DFT results

Compound, Space group, Case, Method, Remark, Result
clean Si(001)-2x1 with its in-plane lattice constant changed by −1.5%, -, "reaction C (second layer) + Si (top layer) → C (top layer) + Si (second layer) (direct exchange between the top two layers; the two bonded atoms swap places directly, with no adatom or vacancy to help), 2.29 nm² cell", r2SCAN+rVV10, not checked against measurements; a bare dimer is flat rather than buckled in some state, "forward reaction barrier, Ea,fwd 2.19 eV; reverse barrier 2.50 eV"
diamond cubic Si, Fd-3m, "interstitial O next to interstitial O, charge 0, atom: O with 2 Si at 1.62 to 1.65 Å, part of the defect", r2SCAN ΔSCF, such values missed their lab check; one k-point can split like atoms by about 0.3 eV, ΔEB(O 1s) relative to O_i (q = 0) 0.02 eV; initial-state contribution to the O 1s core-level shift relative to interstitial O in charge state 0 0.05 eV; final-state contribution to the O 1s core-level shift relative to interstitial O in charge state 0 -0.03 eV
In2O3 (Ia-3) at a substitutional Sb doping level of 1.9×10²¹/cm³ (6.25% of In positions), -, "periodic array of neutral dopants, site beside 6 O, at the undoped r2SCAN lattice, no spin-orbit coupling", LAK on r2SCAN geometries, not checked against measurements; one dopant per cell can't show mixed charge states, no. of free carriers per dopant (host conduction or valence band) 0.00
clean Co(0001), -, "C atom (in C8H10O2Ru; bonded to 3 C and Ru; one of 2 alike) of the adsorbed product of the step Ru(dmbd)(CO)3 → Ru(dmbd)(CO)2* + CO* (dmbd = 2,3-dimethylbutadiene), coverage 1.19 per nm²", r2SCAN ΔSCF on r2SCAN+rVV10 geometries, "its lab check passed, but had no case like this; the product may have lower forms; a charge-transfer final state, so the main line may lie higher", Fermi-referenced C 1s XPS binding energy calibrated to a single measured peak 284.59 eV
O vacancy holding one H in amorphous Ga-Zn oxide (Ga:Zn = 2:1), -, "charge +1, with H bonded to Ga at 1.59 Å, Zn at 1.92 Å, and 2.54 Å from the nearest O", DFT-r2SCAN, a learned potential made the glass; this method's wavenumbers just missed their lab check, largest harmonic wavenumber of the hydrogen vibrations 1802 1/cm; H Bader charge -0.44 e
CH3-functionalized a-SiO2 with 4.1 Si-CH3 sites per nm², -, "C atom (in C11H20O2; bonded to 4 C; one of 2 alike) of reacted 2,2,6,6-tetramethyl-3,5-heptanedione (enol) (turned into C12H23O2 (with CH3 from the slab, on Si)), coverage 0.34 per nm²", r2SCAN+rVV10, "one small patch, and a learned potential made the glass; other products may be lower", shortest C–C bond 1.51 Å; longest C–C bond length 1.54 Å; Δz above the uppermost heavy atom of the adsorbate-free surface 0.0 Å
*CH2CH → *CH2C + *H on NbSi2(10-12) (Si-terminated), -, -, rev-vdW-DF2, "this method missed its lab check; the barrier may be far too high, as the path may not begin at the reactant's lowest pose", barrier height from the adsorbed reactant to the transition state 0.75 eV
clean IrO2(110) slab, -, "etch step CF4(g) → CF3 (on 1 Ir and 1 O) + F (on 1 Ir) (CF4 breaking its C-F bond), 1.20 nm² cell", transition-state theory on RPBE//r2SCAN+rVV10, not checked against measurements; a structure isn't fully relaxed, log10 of the reaction rate per free site (s⁻¹) from the gas at 1 Torr and 25 °C -27.7; log10 of the reaction rate per free site (s⁻¹) from the gas at 1 Torr and 250 °C -14.9; log10 of the reaction rate per free site (s⁻¹) from the gas at 1 Torr and 600 °C -7.9